First-principles data

r2SCAN with a full core hole gives an O atom (of a hydroxyl; neighbours Zn at 1.98 Å (which has 4 O), In at 2.17 Å (5 O), Zn at 2.33 Å (5 O); H at 0.996 Å; 1.0 Å from the defect) at interstitial H (charge +1; as a hydroxyl; nearest metals Zn at 2.5 Å, In at 2.6 Å, Zn at 2.6 Å, Zn at 2.6 Å and Zn at 2.6 Å) in amorphous indium zinc oxide with an atomic In:Zn ratio of 1:3 (1 eV broadening, energy scale calibrated to ZnO's measured peak) (remark: not checked against measurements; a learned potential made the glass) a peak cross-section of the O K-edge absorption (1st of 2 peaks) of 1.14 Mb and a peak cross-section of the O K-edge absorption (2nd of 2 peaks) of 1.70 Mb.

LAK with a full core hole on r2SCAN geometries predicts that an O atom (neighbours Ga at 1.84 Å (which has 5 O), Zn at 1.91 Å (4 O), Zn at 1.97 Å (4 O)) in In-Ga-Zn oxide (amorphous, 1:1:2 metal atomic ratio) (defect-free, quenched sample 3, 1 eV broadening, energy scale calibrated to ZnO's measured peak) (remark: not checked against measurements; a learned potential made the glass) has a peak cross-section of the O K-edge absorption (1st of 3 peaks) of 1.14 Mb, a peak cross-section of the O K-edge absorption (2nd of 3 peaks) of 0.73 Mb and a peak cross-section of the O K-edge absorption (3rd of 3 peaks) of 0.41 Mb.

r2SCAN with half a core hole gives an O atom (neighbours Zn at 2.02 Å (which has 4 O), Zn at 2.04 Å (4 O), In at 2.06 Å (5 O), In at 2.16 Å (6 O)) in amorphous InGaZnO4 (defect-free, quenched sample 4, 1 eV broadening, energy scale calibrated to ZnO's measured peak) (remark: not checked against measurements; a learned potential made the glass) a peak cross-section of the O K-edge absorption (1st of 2 peaks) of 1.03 Mb and a peak cross-section of the O K-edge absorption (2nd of 2 peaks) of 1.01 Mb.

r2SCAN with a full core hole predicts that an O atom (neighbours Ga at 1.90 Å (which has 4 O), Zn at 1.90 Å (4 O), In at 2.10 Å (6 O), In at 2.47 Å (6 O)) in In-Ga-Zn oxide (amorphous, 1:2:1 metal atomic ratio) (defect-free, quenched sample 3, 1 eV broadening, energy scale calibrated to ZnO's measured peak) (remark: not checked against measurements; a learned potential made the glass) has a peak cross-section of the O K-edge absorption (1st of 2 peaks) of 1.16 Mb and a peak cross-section of the O K-edge absorption (2nd of 2 peaks) of 0.99 Mb.

r2SCAN with a full core hole gives an O atom (neighbours Ga at 1.89 Å (which has 4 O), In at 2.12 Å (6 O), In at 2.31 Å (5 O)) in In-Ga-Zn oxide (amorphous, 2:2:1 metal atomic ratio) (defect-free, quenched sample 1, 1 eV broadening, energy scale calibrated to ZnO's measured peak) (remark: not checked against measurements; a learned potential made the glass) a peak cross-section of the O K-edge absorption (1st of 2 peaks) of 1.36 Mb and a peak cross-section of the O K-edge absorption (2nd of 2 peaks) of 0.88 Mb.

LAK with a full core hole on r2SCAN geometries predicts that an O atom (neighbours Zn at 1.93 Å (which has 5 O), In at 2.10 Å (6 O), In at 2.12 Å (6 O)) in In-Ga-Zn oxide (amorphous, 1:3:2 metal atomic ratio) (defect-free, quenched sample 3, 1 eV broadening, energy scale calibrated to ZnO's measured peak) (remark: not checked against measurements; a learned potential made the glass) has a peak cross-section of the O K-edge absorption (1st of 4 peaks) of 0.73 Mb, a peak cross-section of the O K-edge absorption (2nd of 4 peaks) of 0.93 Mb, a peak cross-section of the O K-edge absorption (3rd of 4 peaks) of 0.59 Mb and a peak cross-section of the O K-edge absorption (4th of 4 peaks) of 0.44 Mb.

LAK with a full core hole on r2SCAN geometries gives an O atom (of a hydroxyl; neighbours In at 2.23 Å (which has 6 O), In at 2.35 Å (6 O), In at 2.41 Å (6 O); H at 0.971 Å; 0.97 Å from the defect) at interstitial H (charge +1; as a hydroxyl; nearest metals In at 2.5 Å, In at 2.6 Å, In at 2.6 Å, In at 2.9 Å and In at 3.1 Å) in In-Ga-Zn oxide (amorphous, 10:1:1 metal atomic ratio) (1 eV broadening, energy scale calibrated to ZnO's measured peak) (remark: not checked against measurements; a learned potential made the glass) a peak cross-section of the O K-edge absorption (1st of 2 peaks) of 1.58 Mb and a peak cross-section of the O K-edge absorption (2nd of 2 peaks) of 0.88 Mb.

r2SCAN with half a core hole gives an O atom (neighbours Ga at 1.86 Å (which has 4 O), Zn at 2.12 Å (4 O), In at 2.16 Å (5 O), Zn at 2.18 Å (4 O); 2.54 Å from the defect) at an O vacancy (charge +2; the missing O was bonded to 1 In, 1 Ga and 2 Zn; nearest metals In at 2.3 Å, Zn at 2.4 Å, Zn at 2.5 Å, Ga at 3.1 Å and Zn at 3.2 Å) in amorphous In-Ga-Zn oxide (In:Ga:Zn = 4:1:1) (1 eV broadening, energy scale calibrated to ZnO's measured peak) (remark: not checked against measurements; a learned potential made the glass; includes a lasting rearrangement of the glass) a peak cross-section of the O K-edge absorption (the only peak) of 1.39 Mb.

r2SCAN with half a core hole gives an O atom (neighbours Ga at 1.82 Å (which has 4 O), Zn at 1.88 Å (4 O), In at 2.13 Å (6 O)) in In-Ga-Zn oxide (amorphous, 2:1:2 metal atomic ratio) (defect-free, quenched sample 2, 1 eV broadening, energy scale calibrated to ZnO's measured peak) (remark: not checked against measurements; a learned potential made the glass) a peak cross-section of the O K-edge absorption (1st of 2 peaks) of 0.97 Mb and a peak cross-section of the O K-edge absorption (2nd of 2 peaks) of 1.27 Mb.

LAK with a full core hole on r2SCAN geometries gives an O atom (neighbours Zn at 1.88 Å (which has 4 O), Zn at 1.94 Å (3 O), In at 2.11 Å (5 O), Zn at 2.41 Å (5 O); 3.21 Å from the defect) at an O vacancy (charge 0; the missing O was bonded to 1 Ga and 3 Zn; nearest metals Zn at 1.5 Å, Zn at 1.6 Å, Zn at 1.9 Å, Ga at 2.6 Å and Zn at 3.1 Å) in In-Ga-Zn oxide (amorphous, 1:3:6 metal atomic ratio) (1 eV broadening, energy scale calibrated to ZnO's measured peak) (remark: not checked against measurements; a learned potential made the glass; includes a lasting rearrangement of the glass) a peak cross-section of the O K-edge absorption (1st of 4 peaks) of 0.77 Mb, a peak cross-section of the O K-edge absorption (2nd of 4 peaks) of 0.85 Mb, a peak cross-section of the O K-edge absorption (3rd of 4 peaks) of 0.57 Mb and a peak cross-section of the O K-edge absorption (4th of 4 peaks) of 0.36 Mb.

r2SCAN with a full core hole gives an O atom (neighbours Ga at 1.99 Å (which has 5 O), In at 2.16 Å (5 O), Ga at 2.20 Å (5 O), In at 2.38 Å (6 O)) in In-Ga-Zn oxide (amorphous, 3:1:1 metal atomic ratio) (defect-free, quenched sample 2, 1 eV broadening, energy scale calibrated to ZnO's measured peak) (remark: not checked against measurements; a learned potential made the glass) a peak cross-section of the O K-edge absorption (1st of 3 peaks) of 0.91 Mb, a peak cross-section of the O K-edge absorption (2nd of 3 peaks) of 0.88 Mb and a peak cross-section of the O K-edge absorption (3rd of 3 peaks) of 0.33 Mb.

r2SCAN with a full core hole predicts that an O atom (neighbours In at 2.09 Å (which has 6 O), In at 2.12 Å (6 O), In at 2.18 Å (6 O), In at 2.31 Å (5 O)) in amorphous In-Ga oxide (In:Ga = 3:1) (defect-free, quenched sample 1, 1 eV broadening, energy scale calibrated to ZnO's measured peak) (remark: not checked against measurements; a learned potential made the glass) has a peak cross-section of the O K-edge absorption (1st of 2 peaks) of 1.28 Mb and a peak cross-section of the O K-edge absorption (2nd of 2 peaks) of 0.90 Mb.

r2SCAN with half a core hole predicts that an O atom (neighbours Zn at 1.92 Å (which has 4 O), In at 2.04 Å (6 O), In at 2.06 Å (6 O)) in In-Ga-Zn oxide (amorphous, 5:1:3 metal atomic ratio) (defect-free, quenched sample 4, 1 eV broadening, energy scale calibrated to ZnO's measured peak) (remark: not checked against measurements; a learned potential made the glass) has a peak cross-section of the O K-edge absorption (1st of 4 peaks) of 0.88 Mb, a peak cross-section of the O K-edge absorption (2nd of 4 peaks) of 0.88 Mb, a peak cross-section of the O K-edge absorption (3rd of 4 peaks) of 0.77 Mb and a peak cross-section of the O K-edge absorption (4th of 4 peaks) of 0.42 Mb.

r2SCAN with half a core hole gives an O atom (neighbours Ga at 1.84 Å (which has 4 O), Ga at 1.84 Å (4 O), Ga at 2.00 Å (5 O)) in glassy Ga$_2$O$_3$ (defect-free, quenched sample 4, 1 eV broadening, energy scale calibrated to ZnO's measured peak) (remark: not checked against measurements; a learned potential made the glass) a peak cross-section of the O K-edge absorption (1st of 3 peaks) of 0.97 Mb, a peak cross-section of the O K-edge absorption (2nd of 3 peaks) of 0.93 Mb and a peak cross-section of the O K-edge absorption (3rd of 3 peaks) of 1.07 Mb.

r2SCAN with half a core hole gives an O atom (neighbours Ga at 1.86 Å (which has 4 O), Zn at 2.07 Å (4 O), Zn at 2.09 Å (4 O), In at 2.19 Å (5 O); 2.15 Å from the defect) at an O vacancy (charge 0; the missing O was bonded to 1 In, 1 Ga and 1 Zn; nearest metals In at 1.9 Å, Zn at 2.0 Å, Ga at 2.0 Å, Zn at 3.2 Å and Zn at 3.3 Å) in amorphous In-Ga-Zn oxide (In:Ga:Zn = 1:1:4) (1 eV broadening, energy scale calibrated to ZnO's measured peak) (remark: not checked against measurements; a learned potential made the glass; it may ionize in a larger cell) a peak cross-section of the O K-edge absorption (1st of 3 peaks) of 1.17 Mb, a peak cross-section of the O K-edge absorption (2nd of 3 peaks) of 0.72 Mb and a peak cross-section of the O K-edge absorption (3rd of 3 peaks) of 0.79 Mb.

r2SCAN with a full core hole gives an O atom (neighbours In at 2.15 Å (which has 5 O), In at 2.15 Å (5 O), In at 2.18 Å (5 O), In at 2.41 Å (5 O)) in glassy In$_2$O$_3$ (defect-free, quenched sample 2, 1 eV broadening, energy scale calibrated to ZnO's measured peak) (remark: not checked against measurements; a learned potential made the glass) a peak cross-section of the O K-edge absorption (1st of 3 peaks) of 1.22 Mb, a peak cross-section of the O K-edge absorption (2nd of 3 peaks) of 0.68 Mb and a peak cross-section of the O K-edge absorption (3rd of 3 peaks) of 0.50 Mb.